DFT results

AlVTe4 (No. 10), 2D sheet, 2 monolayers / PBE+D3(BJ) (remark: doubtful) / maximum site-projected spin moment 1.324 Bohr magnetons
WMo2C3 (No. 187) / DFT-LDA / formation enthalpy -0.23 eV atom⁻¹
(11-20) Si2CGe surface (No. 156), 3.5 Å thick layer / optB88-vdW / E_vac − E_VBM 4.68 eV
(11-20) ScBC surface (No. 194), 7.3 Å thick layer / GGA-PBEsol / surface energy γ 2.58 J/m^2
Bi2O2Te (I4/mmm), (101) surface, 7.6 Å film / SevenNet-l3i5 (machine-learned potential) / surface energy γ 0.31 J/m^2
In3AuSn (No. 8) / GGA-PBEsol / minimum nearest-neighbour distance 2.933 Å
AuCu (Pmmn), (100) surface, 5.6 Å film / GGA-PBEsol / mean nearest-neighbour distance 2.523 Å / separation of the film's two opposite outermost atomic planes 4.166 Å / minimum nearest-neighbour distance 2.491 Å
(101) TiNiSi4 surface (No. 123), 6.3 Å thick layer / GGA-PBEsol / electronic density of states near the Fermi level (within about 0.2 eV) 0.411 states/eV per atom
(010) TaWMo surface (No. 42), 9.2 Å thick layer / PET-OMat-S (machine-learned potential) / surface energy γ 2.80 J/m^2
(11-20) ordered GaP0.4As0.6 surface (No. 160), 5.9 Å thick layer / GGA-PBE / E_vac − E_CBM 4.75 eV
(0001) 1T-Li2MnO2 surface, 10.5 Å thick layer / GGA-PBEsol (remark: doubtful) / E_vac − E_CBM 1.34 eV
PbSnO2 (P4/nmm), sheet, 1 layer / PBE+D3(BJ) (remark: doubtful) / E_vac − E_CBM 1.78 eV